Formula & Symmetry & Functional & Hole mass in the lightest direction [mₑ] & Hole mass in the heaviest direction [mₑ] & Distance from the holes' edge to the other spin's [eV] & Holes' distance to the next band at their edge [eV] \\
\hline
monoclinic LiCa2Mg12Ni4AlO20 & No. 12 & r2SCAN+U+rVV10 & 1.85 & 8.64 & 0.00 & 0.19 \\